DFT results

the Zr-W-Mo compound ZrWMo14 (Cmmm, No. 65) was studied in DFT (r2SCAN), where its worst-axis resistivity scaling figure of merit ρ_0 × λ equals 9.06 ×10⁻¹⁶ Ω m².